A carbon-for-nitrogen substitution (site 2 of 4) in HfZr$_{5}$N$_{6}$ (P2/m) (1-in-12 replacement) was studied in DFT (PBEsol), where its density of states N(E) averaged over approximately E$_{F}$ ± 0.4 eV equals 0.305 states/eV per atom.
The (10$\bar{1}$0) surface of ReRu (P$\bar{3}$m1) (4.8 Å thick layer) was studied in DFT (PBE), where its density of states N(E) averaged over approximately E$_{F}$ ± 0.2 eV equals 1.241 states/eV per atom.